DFT results

1. LaWN2 in P4/mmm, no. 123: MGGAC calculated band gap 0.00 eV
2. Co2AsTe2, 2D sheet, two layers, turned 180°, Te over Te: HISS+SOC (remark: doubtful) work function 5.27 eV